Compound	Space group	Case	Functional	Remark	Result
tetragonal scandium oxide fluoride (ScOF)	P4₁2₁2	Cl at the O position, doped with 25% chlorine	DD-r2SCANH	doubtful: the k-mesh, or the interpolation on it, may be too coarse	theoretical ε(lowest unoccupied) − ε(highest occupied) 0.774 eV
anti-bixbyite trizinc dinitride	-	S at the N position (site 2 of 2), sublattice concentration 1/16	optB88-vdW	-	theoretical ε(lowest unoccupied) − ε(highest occupied) 0.000 eV
rock-salt SnSe	Fm-3m	C substituting for Se, 1 in 27	DFT-PBEsol	-	theoretical ε(lowest unoccupied) − ε(highest occupied) 0.000 eV
orthorhombic ordered Sn₀.₁₂₅Ge₀.₂₅Si₀.₆₂₅	Pmm2	neutral missing Ge atom (site 1 of 2), 32-site supercell	hybrid DFT (HSE06)	-	theoretical ε(lowest unoccupied) − ε(highest occupied) 0.000 eV
trigonal Hg1 Mg1 Se3 Zn1	P3m1	Tl at the Hg position, sublattice concentration 1/4	DD-RSH-CAM	-	theoretical ε(lowest unoccupied) − ε(highest occupied) 0.000 eV
LiAgPb2Cl6	R3	neutral Cl vacancy (site 1 of 2), 40-atom cell	r2SCAN0	-	theoretical ε(lowest unoccupied) − ε(highest occupied) 2.128 eV; total spin moment per cell 1 μB; highest spin magnetic moment among all atomic sites 0.196 μB
trigonal Al5 As3 In1 Sb3	P3m1	-	GAM	-	theoretical ε(lowest unoccupied) − ε(highest occupied) 0.194 eV
tetragonal zircon bismuth vanadium tetraoxide	-	Co at the Bi position, doped with 25% cobalt	DFT-PBEsol	-	theoretical ε(lowest unoccupied) − ε(highest occupied) 0.179 eV
beta-uranous-uranic oxide	-	Er at the U position (site 1 of 3), sublattice concentration 1/12	hybrid DFT (HSE06)	-	theoretical ε(lowest unoccupied) − ε(highest occupied) 1.746 eV; total spin moment per cell 8 μB; highest spin magnetic moment among all atomic sites 2.970 μB
Nb2AsP	C2	Mo substituting for Nb (site 5 of 5), 1 in 16	hybrid DFT (HSE06)	doubtful	theoretical ε(lowest unoccupied) − ε(highest occupied) 0.000 eV
CdZn3S2Te2	P3m1	Sb substituting for Te (site 1 of 2), 1 in 8	hybrid DFT (HSE06)	-	theoretical ε(lowest unoccupied) − ε(highest occupied) 0.000 eV
K2SrSnBr6	R3	Te substituting for Br (site 2 of 2), 16.7% Te	hybrid DFT (HSE06)	-	theoretical ε(lowest unoccupied) − ε(highest occupied) 0.000 eV
Mo2S3Te	C2/m	neutral Mo vacancy (next to 4 S and 2 Te), 24-atom cell	rVV10	-	theoretical ε(lowest unoccupied) − ε(highest occupied) 0.069 eV
monoclinic ordered Sn₀.₈Ge₀.₂Te	C2/m	neutral Sn on the Te site (site 1 of 3), 30-site supercell	hybrid DFT (HSE06)	-	theoretical ε(lowest unoccupied) − ε(highest occupied) 0.000 eV
Na2AgTlF6	R3	In substituting for Tl, 1 in 4	DFT (LDA)	-	theoretical ε(lowest unoccupied) − ε(highest occupied) 0.437 eV
trigonal Sb1 Te1	P3̄m1	Sn at the Sb position (site 1 of 3), sublattice concentration 1/24	optB88-vdW	-	theoretical ε(lowest unoccupied) − ε(highest occupied) 0.000 eV
trigonal ordered Sn₀.₀₆₂₅Ge₀.₇₅Si₀.₁₈₇₅	P3m1	neutral Sn on the Ge site (site 3 of 12), 64-site supercell	hybrid DFT (HSE06)	-	theoretical ε(lowest unoccupied) − ε(highest occupied) 0.126 eV
Ca4O3F2	C2/m	N substituting for O (6-fold site), 1 in 9	DFT-PBEsol	-	theoretical ε(lowest unoccupied) − ε(highest occupied) 0.230 eV
monoclinic Cd5 O6 Zn1	C2/m	As at the O position (site 1 of 2), sublattice concentration 1/18	DFT (LDA)	-	theoretical ε(lowest unoccupied) − ε(highest occupied) 0.000 eV
YAB (YAl₃B₄O₁₂)	R32	Ge at the B position (site 1 of 2), sublattice concentration 1/8	DD-RSH-CAM	-	theoretical ε(lowest unoccupied) − ε(highest occupied) 4.285 eV; total spin moment per cell 1 μB
trigonal S2 Se1 Te1 W2	P3m1	Sb at the Te position (site 1 of 2), sublattice concentration 1/8	rVV10	-	theoretical ε(lowest unoccupied) − ε(highest occupied) 0.000 eV
hexagonal N7 Nb2 Ta5	P6̄m2	-	HISS+SOC	-	theoretical ε(lowest unoccupied) − ε(highest occupied) 0.029 eV
monoclinic Li1 S1 Sb1	P2₁/m	Se at the S position, sublattice concentration 1/8	DFT-PBEsol	-	theoretical ε(lowest unoccupied) − ε(highest occupied) 0.000 eV
monoclinic ordered GaAs₀.₇₅Sb₀.₂₅	Cm	Si at the Ga position (site 3 of 8), sublattice concentration 1/24	hybrid DFT (HSE06)	-	theoretical ε(lowest unoccupied) − ε(highest occupied) 0.000 eV
tetragonal B1 Cu1 Hg2 Se4	I4̄	-	BEEF-vdW	-	theoretical ε(lowest unoccupied) − ε(highest occupied) 0.000 eV
ringwoodite (dimagnesium silicate)	-	Pt at the Mg position, sublattice concentration 1/16	DFT-PBEsol	-	theoretical ε(lowest unoccupied) − ε(highest occupied) 0.892 eV
orthorhombic Cu1 Ga1 O4 Pd1	Imma	Co at the Pd position, sublattice concentration 1/4	AM05+SOC	-	theoretical ε(lowest unoccupied) − ε(highest occupied) 0.000 eV
K2Ti2O5	C2/m	N substituting for O (next to 1 Ti), 1 in 20	hybrid DFT (HSE06)	-	theoretical ε(lowest unoccupied) − ε(highest occupied) 2.305 eV; total spin moment per cell 1 μB; highest spin magnetic moment among all atomic sites 0.640 μB
hexagonal moly disilicide	-	Au at the Mo position, sublattice concentration 1/9	DFT (LDA)	-	theoretical ε(lowest unoccupied) − ε(highest occupied) 0.000 eV
orthorhombic Bi2 S4 Sr1	Cmcm	As at the S position (next to 4 Bi), doped with 12.5% arsenic	OFR2	-	theoretical ε(lowest unoccupied) − ε(highest occupied) 0.076 eV
monoclinic Hf3 S4 Se4 Zr1	P2/m	Bi at the Se position (next to 3 Hf), sublattice concentration 1/8	SCAN+rVV10	-	theoretical ε(lowest unoccupied) − ε(highest occupied) 0.000 eV
monoclinic Bi2 O4 Sr1	C2/m	Pd at the Bi position (site 2 of 2), sublattice concentration 1/8	hybrid DFT (HSE06)	-	theoretical ε(lowest unoccupied) − ε(highest occupied) 1.739 eV; total spin moment per cell 1 μB; highest spin magnetic moment among all atomic sites 0.413 μB